Computed values

compound & system & theory & remark & net atomic charge on the attacked Si (Bader) [e] & QTAIM charge of the leaving O atom [e] & net Bader charge on the reacting molecule's O [e] & AIM charge on the hydrogen atom being transferred [e] \\
\hline
Si₂₇C₁₈O₄₅H₅₄ model of organosilicate glass (SiCOH) with a methyl-to-silicon ratio of 2:3 & reaction Si-O + CH3OH → Si-OCH3 + H-O of one molecule with one Si-O bond, at one 1.63 Å bond picked for a low transition state, with the attacked Si bonded to 4 O, and the leaving O to 2 Si at an angle of 134° to the bond, at the transition state & r2SCAN+rVV10 & the glass is a bond-switching model & 3.26 & -1.56 & -1.32 & 0.66 \\
non-crystalline SiOCN with 11 atom % H (represented by Si₄₀O₄₀N₁₈C₁₀H₁₄) & reaction Si-O + H2O → Si-OH + H-O of one molecule with one Si-O bond, at one 1.63 Å bond picked as typical, with the attacked Si bonded to 2 O, 1 N and 1 C, and the leaving O to 2 Si at an angle of 126° to the bond, at the transition state & r2SCAN+rVV10 & the glass is a bond-switching model; the attacked bond doesn't fully break & 3.08 & -1.57 & -1.38 & 0.66 \\